{"compound": "Sc7InN8", "space_group": "C2/m", "system": "neutral Sc vacancy (site 4 of 4), 32-atom cell, from the pure elements", "method": "DFT-PBE", "energy of formation [eV]": 9.2}
{"compound": "hexagonal ordered Ta0.5Nb0.5N", "space_group": "P-6m2", "system": "neutral tantalum-on-niobium antisite defect (Ta(Nb)), 36-atom cell, from the pure elements", "method": "DFT-PBEsol", "energy of formation [eV]": 0.2}
{"compound": "trigonal TiTaTe4", "space_group": "P-3m1", "system": "neutral tellurium vacancy defect (Vac(Te)) (next to 3 Ta), 24-atom cell, from the pure elements", "method": "PET-OMAD-S (machine-learned potential)", "remark": "doubtful: it includes the strain energy of another functional's geometry", "energy of formation [eV]": 2.6}
{"compound": "tetragonal In3P2Sb", "space_group": "I-4m2", "system": "neutral antimony vacancy defect (Vac(Sb)), 30-atom cell, from the pure elements", "method": "DFT-PBEsol", "energy of formation [eV]": 1.3}
{"compound": "tetragonal ZrSn2GeO8", "space_group": "I-4", "system": "neutral oxygen vacancy defect (Vac(O)) (next to 2 Sn and 1 Zr), 24-atom cell, from the pure elements", "method": "MACE-MPA-0+D3(BJ) (machine-learned potential)", "energy of formation [eV]": 3.6}
{"compound": "monoclinic GaAl5As6", "space_group": "C2/m", "system": "neutral gallium-on-aluminum antisite defect (Ga(Al)) (site 2 of 3), 36-atom cell, from the pure elements", "method": "PET-OMat-S (machine-learned potential)", "energy of formation [eV]": 0.5}
{"compound": "LiAl", "space_group": "R-3m", "system": "neutral Li-on-Al antisite, under +2% of biaxial strain in the (111) plane, 32-atom cell, Li-rich", "method": "SevenNet-l3i5 (machine-learned potential)", "energy of formation [eV]": -0.3}
{"compound": "trigonal TiSnS3Se", "space_group": "P3m1", "system": "neutral sulfur vacancy defect (Vac(S)) (site 2 of 3), 24-atom cell, from the pure elements", "method": "rev-vdW-DF2", "remark": "doubtful: it includes the strain energy of another functional's geometry", "energy of formation [eV]": 1.4}
{"compound": "monoclinic W2MoGe2Si4", "space_group": "Cm", "system": "neutral silicon-on-tungsten antisite defect (Si(W)) (next to 10 Si), 27-atom cell, from the pure elements", "method": "PET-OMAD-S (machine-learned potential)", "energy of formation [eV]": 4.1}
{"compound": "SnPt2Se6", "space_group": "P-3m1", "system": "neutral Sn-on-Pt antisite, 36-atom cell, from the pure elements", "method": "r2SCAN+D3(BJ)", "energy of formation [eV]": 0.0}
{"compound": "CaAlAs", "space_group": "P3m1", "system": "neutral Al vacancy, 27-atom cell, from the pure elements", "method": "LAK", "remark": "doubtful: it includes the strain energy of another functional's geometry", "energy of formation [eV]": 0.4}
{"compound": "LuRu2Si2", "space_group": "I4/mmm", "system": "neutral Ru-on-Lu antisite, 25-atom cell, from the pure elements", "method": "DFT-r2SCAN", "remark": "doubtful: it includes the strain energy of another functional's geometry", "energy of formation [eV]": 4.4}
{"compound": "TiCrC2", "space_group": "R-3m", "system": "neutral Cr vacancy, 28-atom cell, from the pure elements", "method": "DFT (LDA)", "remark": "doubtful: it includes the strain energy of another functional's geometry", "energy of formation [eV]": 5.2}
{"compound": "rhombohedral ordered In0.5Al1.5O3", "space_group": "R3", "system": "neutral oxygen vacancy defect (Vac(O)) (4-fold site), 40-atom cell, from the pure elements", "method": "RPBE+D3", "remark": "doubtful: it includes the strain energy of another functional's geometry", "energy of formation [eV]": 4.5}
{"compound": "LiIn", "space_group": "Pm-3m", "system": "neutral In vacancy, 32-atom cell, In-rich", "method": "DFT (LDA)", "energy of formation [eV]": 1.0}
{"compound": "trigonal W3MoSSe7", "space_group": "P3m1", "system": "neutral selenium vacancy defect (Vac(Se)) (site 7 of 7), 36-atom cell, from the pure elements", "method": "PET-MAD-S 1.6+D3(BJ) (machine-learned potential)", "energy of formation [eV]": 3.4}